Computed values

When a surface Si atom (bonded to 4 Ni and Si, and to C of the adsorbate; 0.2 Å above the adsorbate-free surface's top heavy atom; one of 2 alike) beside reacted AlMe3 (split into C2H6Al (on Ni and Si) and CH3 (on Si)) on clean (010)-oriented NiSi surface (Pnma convention, b shorter than a and c) (adsorption density 0.89 nm⁻²) is calculated with r2SCAN+rVV10 (remark: the thin slab distorts; the surface is metastable, as it has a lower form; other products may be lower), the shortest Si–Ni bond length is 2.28 Å, the d$_{max}$(Si–Ni) is 2.49 Å, the d_Si-Si is 2.49 Å and the r(Si_surf–C_ads) is 1.89 Å.